First-principles data

crystal & space group & case & functional & ionization energy [eV] \\
\hline
Ca2Fe7O11 & C2/m & (110) surface, ending in O over FeO (out of FeO2) and O, from the bulk band edges & r²SCAN & 4.66 \\
Pb$_{2}$O$_{3}$ (lead sesquioxide) & #148 & (01$\bar{1}$8) face, top layer Pb, then half a plane of O, half a plane of O, Pb, half a plane of O, Pb, half a plane of O, Pb, 2 O and Pb, from the bulk band edges & HSE & 6.14 \\
C$_{12}$H$_{16}$CaK$_{2}$N$_{12}$O$_{16}$ (11$\bar{1}$) surface & #12 & top layer H, then O, from the bulk band edges & HSE & 7.56 \\
Sn$_{2}$CdBeAs$_{4}$ (001) surface & #121 & top layer half a plane of BeCd, then 2 As, from the bulk band edges & HSE & 5.45 \\